| formula | case | method | remark | result |
|---|---|---|---|---|
| Ge(111), with one H on each top Ge atom | etch step (*Ge)3GeH + F2(g) → (*Ge)2GeHF + *GeF (F2 breaking the Ge-Ge back bond), 1.25 nm² cell | r2SCAN+rVV10 | its k-points omit Γ, so the gap may be too wide | E_HOMO − E_vac of the slab before reaction -4.69 eV; slab conduction band minimum (CBM) including surface states, relative to vacuum, before reaction -3.21 eV; position of the slab's highest occupied electronic level after the step and loss of any gaseous product (vacuum level set to zero) -4.93 eV; vacuum-aligned lowest unoccupied level of the product slab, free of gaseous products -3.32 eV |
| α-cristobalite SiO2(101) surface with 4.9 single silanol groups/nm² | reaction Al-O-H* + SiH(NMe2)3 → Al-O-SiH(NMe2)2* + HNMe2 (next cycle's ligand exchange; following O-H* + AlMe3 → O-AlMe2* + CH4 and then O-AlMe2* + H2O → O-AlMe(OH)* + CH4 and then O-AlMe(OH)* + H2O → O-Al(OH)2* + CH4; the grafted Al is bonded to one O and one OH of the surface), 1.63 nm² surface cell | r2SCAN+rVV10 | the starting surface has a lower form | E_HOMO − E_vac of the slab before the reaction step -7.56 eV; lowest unoccupied orbital energy of the unreacted slab on the vacuum scale -1.39 eV; ε_HOMO of the product slab relative to the vacuum level after removal of any volatile product -5.19 eV; lowest unoccupied energy level of the product slab with respect to vacuum, without any gaseous by-product -1.44 eV |
| β-Si3N4(0001) with surface group densities of 6.0 nm⁻² for NH2 and 6.0 nm⁻² for NH | etch step (*N)2(*NH)Si(CF3) + H2O(g) → (*N)2(*NH)Si(OH) + CHF3(g) (H2O replacing CF3), 1.50 nm² supercell | r2SCAN+rVV10 | - | E_HOMO − E_vac of the slab before reaction -4.63 eV; slab conduction band minimum (CBM) including surface states, relative to vacuum, before reaction -0.63 eV; position of the slab's highest occupied electronic level after the step and loss of any gaseous product (vacuum level set to zero) -4.49 eV; vacuum-aligned lowest unoccupied level of the product slab, free of gaseous products -0.58 eV |
| chlorine-passivated Si0.5Ge0.5(100)-2×1 surface with a single Cl bonded to every dimer atom | etch step (*Ge)(*Si)(*SiCl)GeCl + Cl2(g) → (*Ge)(*Si)GeCl2 + *SiCl2 (Cl2 breaking the Ge-Si dimer bond), initial d(Ge–Cl) = 2.16 Å, d(Ge–Si) = 2.41 and 2.47 Å, d(Ge–Ge) = 2.44 Å at the reacting Ge, cleaved bond 2.47 Å, cell area 1.22 nm² | r2SCAN+rVV10 | its k-points omit Γ, so the gap may be too wide; one random arrangement of the alloy | E_HOMO − E_vac of the slab before reaction -6.30 eV; slab conduction band minimum (CBM) including surface states, relative to vacuum, before reaction -4.82 eV |
| clean AlN(10-10) surface | reaction AlCl3(g) → AlCl2* + Cl* (dissociative adsorption; AlCl2 goes to the N atom and Cl to the Al atom) at two top atoms that face each other across a trough (bare Al and bare N), 1.23 nm² surface cell | r2SCAN+rVV10 | its k-points omit Γ, so the gap may be too wide | E_HOMO − E_vac of the slab before the reaction step -5.84 eV; lowest unoccupied orbital energy of the unreacted slab on the vacuum scale -2.42 eV |
| hydroxylated α-Al2O3(0001) surface bearing 15.3 bridging OH per nm² | reaction O-H* + O-Zr(NEtMe)3* → (O)2Zr(NEtMe)2* + HNEtMe (later ligand exchange; following O-H* + Zr(NEtMe)4 → O-Zr(NEtMe)3* + HNEtMe; the grafted Zr is bonded to one O and two OH of the surface), 1.37 nm² surface cell | r2SCAN+rVV10 | - | ε_HOMO of the product slab relative to the vacuum level after removal of any volatile product -4.57 eV; lowest unoccupied energy level of the product slab with respect to vacuum, without any gaseous by-product -1.24 eV; net change over the step in the simulation cell's out-of-plane dipole (positive outwards, initial surface to final surface, any gas-phase product removed) 0.16 e Å |
| Si(110) (rest of the surface covered with H) | reaction Ge2H5* + H* → GeH2* + GeH4(g) (elimination from an adsorbed fragment; the group's GeH3 leaves with the other site's H, and its Ge atom bonds to that site) at two bonded surface atoms (Si-Ge2H5 and Si-H), 1.25 nm² surface cell | r2SCAN+rVV10 | its k-points omit Γ, so the gap may be too wide | E_HOMO − E_vac of the slab before the reaction step -5.32 eV; lowest unoccupied orbital energy of the unreacted slab on the vacuum scale -3.26 eV; ε_HOMO of the product slab relative to the vacuum level after removal of any volatile product -5.10 eV; lowest unoccupied energy level of the product slab with respect to vacuum, without any gaseous by-product -3.17 eV |
| hydroxylated monoclinic HfO2(-111), with 2.3 terminal OH, 2.3 bridging OH and 2.3 H2O per nm² | reaction O-H* + TiCl4 → O-TiCl3* + HCl (first ligand exchange), 1.31 nm² cell | r2SCAN+rVV10 | other bonds change too | ε_HOMO of the product slab relative to the vacuum level after removal of any volatile product -7.32 eV; lowest unoccupied energy level of the product slab with respect to vacuum, without any gaseous by-product -4.10 eV; net change over the step in the simulation cell's out-of-plane dipole (positive outwards, initial surface to final surface, any gas-phase product removed) -0.56 e Å |